Computed values

1. diamond cubic silicon, Se$_{\mathrm{Si}}$–Sn$_{\mathrm{Si}}$ pair, charge 0, atom: Se with 3 Si at 2.53 Å and 1 Sn at 2.70 Å, part of the defect: r2SCAN ΔSCF (remark: such values missed their lab check, which had only other elements; one k-point can split like atoms by about 0.3 eV) initial-state part of the Se 3d shift (relative to Se on Si's site at charge 0) -0.13 eV